Calculated properties

4H-SiC, Sc-on-Si substitution neighboring a vanadium-on-Si substitution, 4H polytype, charge -1, spin 1/2, on the quasi-cubic site of Si and the quasi-cubic site of Si, about C1 symmetry, nucleus: V with 4 C at 1.88 to 2.00 Å, part of the defect and with the most spin by r²SCAN on HSE06 geometries (remark: transition-metal guests' couplings missed their lab check; the orbital term is left out, and may be large) => isotropic hyperfine constant a_iso of vanadium-51 -15.0 MHz, b(⁵¹V) (A∥ = a + 2b) -79.0 MHz
sapphire (Al2O3), vanadium-on-Al substitution, charge 0, spin 1, about C3 symmetry, nucleus: V with 6 O at 1.94 to 2.03 Å, part of the defect and with the most spin by r²SCAN on HSE06 geometries (remark: transition-metal guests' couplings missed their lab check; the orbital term is left out, and may be large) => isotropic hyperfine constant a_iso of vanadium-51 -100 MHz, b(⁵¹V) (A∥ = a + 2b) -32.2 MHz
wurtzite AlN (P63mc), vanadium (V, which isn't a vacancy) on Al's site, charge -1, spin 3/2, about C1 symmetry, nucleus: V with 4 N at 2.06 to 2.11 Å, part of the defect and with the most spin by r²SCAN on HSE06 geometries (remark: transition-metal guests' couplings missed their lab check; the orbital term is left out, and may be large) => isotropic hyperfine constant a_iso of vanadium-51 -50.5 MHz, b(⁵¹V) (A∥ = a + 2b) 10.3 MHz